the reaction BOC(CH3)(CHC(CH3)(O))* → acac* + B* on Ru(10-11), acac: acetylacetonate by rev-vdW-DF2 (remark: not checked against measurements) -> reaction energy with each species adsorbed separately -0.10 eV
CH3OH* dissociation into CH3* and OH* on F-precovered Mo(110) (7.1 F/nm²), periodic surface cell of 1.12 square nanometres by RPBE//rev-vdW-DF2 (remark: not checked against measurements; the layer rearranges into a higher form than its reference, and a lower one may exist) -> reaction energy with each species adsorbed separately -0.78 eV